DFT results

Compound  Symmetry  System  Method  Result
GaAlSb2  R3m, no. 160  under +1.12% shear between [1-100] and [11-20]  PBEsol  average distance from each atom to its closest neighbor 2.650 angstrom; shortest Sb nearest-neighbour distance 2.649 angstrom; longest center-to-vertex distance in the Sb coordination polyhedron 2.668 angstrom
Bi2Sc2SeTe5  -  2D form  PBEsol  average distance from each atom to its closest neighbor 2.858 angstrom; geometric thickness (center to center of the outermost atoms) 7.163 angstrom; a 4.151 angstrom; unit-cell edge length b 7.339 angstrom; average distance from the Sc site to its 6 nearest neighbors 2.910 angstrom
YScAl2O6  P-3m1, no. 164  using the YLuAl2O6 cell parameters  PBE  average distance from each atom to its closest neighbor 1.950 angstrom; average distance from the Sc site to its 6 nearest neighbors 2.197 angstrom
CdZnSSe  R3m, no. 160  (0001)-plane biaxial strain: +1%, cell clamped out of plane  PBEsol  average distance from each atom to its closest neighbor 2.455 angstrom; shortest Zn nearest-neighbour distance 2.431 angstrom; longest center-to-vertex distance in the Zn coordination polyhedron 2.440 angstrom
CrAu4  I4/m, no. 87  using the TiAu4 cell parameters  PBE  average distance from each atom to its closest neighbor 2.864 angstrom; average distance from the Cr site to its 12 nearest neighbors 2.896 angstrom
CaCd2ZnO4  Pm, no. 6  under +2.4% shear between [010] and [001]  PBE  average distance from each atom to its closest neighbor 2.114 angstrom; shortest O nearest-neighbour distance 1.978 angstrom; longest center-to-vertex distance in the O coordination polyhedron 2.307 angstrom
SbB3N4  Imm2, no. 44  using the AlB3N4 cell parameters  r2SCAN+D3(BJ)  average distance from each atom to its closest neighbor 1.482 angstrom; average distance from the Sb site to its 3 nearest neighbors 1.809 angstrom
Pt4InGa  P-6m2  on the lattice of Ni4InGa  LDA  average distance from each atom to its closest neighbor 2.394 angstrom; Pt-site bond distance averaged over the first neighbor shell 2.603 angstrom